| Formula | Space group | System | Functional | Work function [eV] |
|---|---|---|---|---|
| TaTi2B6 | P6/mmm | (30-32) surface plane | DFT (r2SCAN) | 4.38 |